Computed values

DFT-r2SCAN predicts that Ni8Ge2As (Immm) has a reflectivity (450 nm) of 46 %, a reflectivity (550 nm) of 54 %, a reflectivity (633 nm) of 61 % and a reflectivity (650 nm) of 63 %.
r2SCAN+U gives Sr2CoReO6 (R-3) a reflectivity (450 nm) of 15 %, a reflectivity (550 nm) of 21 %, a reflectivity (633 nm) of 22 % and a reflectivity (650 nm) of 21 %.
DFT-r2SCAN predicts that CaPd4Al8 (I4/mmm) has a reflectivity (450 nm) of 52 %, a reflectivity (550 nm) of 51 %, a reflectivity (633 nm) of 54 % and a reflectivity (650 nm) of 56 %.
DFT-r2SCAN predicts that Sc4SnO (C2/c) has a reflectivity (450 nm) of 45 %, a reflectivity (550 nm) of 46 %, a reflectivity (633 nm) of 48 % and a reflectivity (650 nm) of 48 %.
DFT-r2SCAN gives Sr2CaAu6 (P6/mmm) a reflectivity (450 nm) of 37 %, a reflectivity (550 nm) of 49 %, a reflectivity (633 nm) of 44 % and a reflectivity (650 nm) of 44 %.
DFT-r2SCAN predicts that Ti5N3H2 (R-3m) has a reflectivity (450 nm) of 58 %, a reflectivity (550 nm) of 60 %, a reflectivity (633 nm) of 62 % and a reflectivity (650 nm) of 61 %.
DFT-r2SCAN predicts that CaRh2B2 (Fddd) has a reflectivity (450 nm) of 48 %, a reflectivity (550 nm) of 52 %, a reflectivity (633 nm) of 47 % and a reflectivity (650 nm) of 46 %.
DFT-r2SCAN gives Sr2AuGe (P4/mmm) a reflectivity (450 nm) of 38 %, a reflectivity (550 nm) of 54 %, a reflectivity (633 nm) of 62 % and a reflectivity (650 nm) of 63 %.
DFT-r2SCAN predicts that Ba2CaMg3 (P4/mmm) has a reflectivity (450 nm) of 58 %, a reflectivity (550 nm) of 56 %, a reflectivity (633 nm) of 52 % and a reflectivity (650 nm) of 52 %.
DFT-r2SCAN gives Hf2Au3 (I4/mmm) a reflectivity (450 nm) of 42 %, a reflectivity (550 nm) of 45 %, a reflectivity (633 nm) of 52 % and a reflectivity (650 nm) of 53 %.
DFT-r2SCAN predicts that Pd3Au2In2 (C2/m) has a reflectivity (450 nm) of 48 %, a reflectivity (550 nm) of 53 %, a reflectivity (633 nm) of 61 % and a reflectivity (650 nm) of 63 %.
DFT-r2SCAN gives Mn2FeRu (F-43m) a reflectivity (450 nm) of 57 %, a reflectivity (550 nm) of 59 %, a reflectivity (633 nm) of 58 % and a reflectivity (650 nm) of 58 %.